{"formula": "reaction IrCp(CO)2* + O* → Ir(cyclo[CCHCHCHCH])(CO)2* + OH* on Ir(111) precovered with 5.0 O per nm²", "case": "slab area 1.61 × 10⁻¹⁴ cm² per cell", "xc": "r²SCAN+rVV10//rev-vdW-DF2", "remark": "the same calculation in rev-vdW-DF2 missed its lab check on clean surfaces' barriers; an adsorbate's ring lies on the surface, and has nearly left its metal", "activation barrier from the separately adsorbed reactants [eV]": 1.25}
{"formula": "SiH₃CH₃* → CH₃* + SiH₃* over CoSi(100) terminated by Co and Si, iPr-amd precoverage 1.3 nm⁻²", "case": "1.56 nm² cell, iPr-amd: N,N'-diisopropylacetamidinate", "xc": "optB88-vdW//rev-vdW-DF2", "remark": "the same calculation in rev-vdW-DF2 missed its lab check on clean surfaces' barriers; the barrier may be too high, as the path starts above the reactants' lowest state; the clean surface was searched harder than the layer; the clean surface's cell may differ in width; the clean surface's value is doubtful", "energy of the transition state less that on the clean surface, both relative to the gas [eV]": 0.26}
{"formula": "oxygen vacancy near the interface between amorphous Al₂O₃ and ZnO(112̄0)", "case": "2.4 Å inside the ZnO layer from interface no. 2, 4-fold Zn coordination", "xc": "HSE06", "remark": "one site in one model; not converged with the cell's size; this method missed its lab check", "effective correlation energy U (charge +1) [eV]": -0.37}
{"formula": "Mg-doped 4H-SiC (P6₃mc, 1.56% of C sites substituted, 7.6×10²⁰ cm⁻³)", "case": "q = 0 dopants repeated periodically, hexagonal site bonded to 4 Si, r2SCAN lattice constants of the undoped host, Cₛ site symmetry, spin-orbit omitted", "xc": "HSE06 on r²SCAN geometries", "remark": "not checked against measurements; another form is close in energy, and other methods may prefer it", "computed mean energy of the lowest minority-spin impurity band in the gap (above the valence band edge) [eV]": 1.68, "computed bottom of the lowest minority-spin impurity band in the gap (above the valence band edge) [eV]": 1.53, "computed top of the lowest minority-spin impurity band in the gap (above the valence band edge) [eV]": 1.72, "filling of the lowest minority-spin impurity band in the gap [%]": 100, "share on Mg of the lowest minority-spin impurity band in the gap [%]": 1, "share on Mg's neighbors of the lowest minority-spin impurity band in the gap [%]": 31}